r2SCAN run on HfMo₅ (space group #65), on the lattice of VMo5 finished: mean distance to the nearest neighbour = 2.680 Å, mean distance from the Hf site to its 8 nearest neighbours = 2.726 Å
r2SCAN+rVV10 run on ScGeSbSe4 (space group R3m), +1.6% biaxial strain in the (0001) plane, other dimensions held finished: mean distance to the nearest neighbour = 2.704 Å, shortest distance from Sb to its first shell of neighbours = 2.756 Å, longest distance from Sb to its first shell of neighbours = 3.081 Å
PBEsol run on Y₂ScBiS₆ (space group #12), on the lattice of Y2LuScS6 finished: mean distance to the nearest neighbour = 2.602 Å, mean distance from the Bi site to its 6 nearest neighbours = 2.720 Å
PBEsol run on Cd₃ZnS₃Se (space group #160), on the lattice of Pb3ZnS3Se finished: mean distance to the nearest neighbour = 2.509 Å, mean distance from the Cd site to its 6 nearest neighbours = 2.958 Å